First-principles data

Calculations on a pair made of a lithium substitutional on aluminum and a lithium substitutional on aluminum in AlN (charge -1, spin 1/2, about C1 symmetry, nucleus: Li with 4 N at 1.88 to 2.03 Å, part of the defect, 1.95 Å from the atom with the most spin) with HSE06 hybrid DFT (remark: the ground state is unsure) yield a principal ⁷Li hyperfine value (smallest in size) of -0.73 MHz, a principal ⁷Li hyperfine value (middle in size) of -4.68 MHz and a principal ⁷Li hyperfine value (largest in size) of -10.1 MHz.